[r²SCAN+rVV10] NbF5 adsorbed on α-cristobalite SiO2(101) with 4.9 single silanols per nm², coverage 0.61 per nm², intact (remark: this method missed its lab check; counts from the monomer, though the vapour can be largely dimers): E_slab+ads − E_slab − E_ads,free = -1.23 eV
[ωB97M-V//r²SCAN+rVV10] Mo(CO)6 adsorbed on Si(111), with one H on each top Si atom, coverage 0.87 per nm², intact (remark: not checked against measurements): E_slab+ads − E_slab − E_ads,free = -0.35 eV
[r²SCAN+rVV10] Hf(NEtMe)4 adsorbed on fluorinated monoclinic HfO2(-111), with 18.3 F per nm², 0.76 intact molecules per nm² (remark: not checked against measurements; the surface is metastable, as it has a lower form; a bond of the surface opens): E_slab+ads − E_slab − E_ads,free = -1.62 eV